First-principles data

At the DFT-HSE06 level, a Ba–Ca defect pair (Ba_Hf–Ca_Hf) in baddeleyite-type HfO2 (remark: the host may rearrange around Ba_Hf–Ca_Hf(+1); a lower state of Ba_Hf–Ca_Hf(+1) may be missing) shows a net spin moment (charge +1) of 1 μB.
According to DFT-HSE06, a Mg–Mg defect pair (Mg_Si–Mg_Si) in 4H-SiC (remark: Mg_Si–Mg_Si(-4) may not be converged; Mg_Si–Mg_Si can rearrange into a lower defect) has a net spin moment (charge -4) of 0 μB.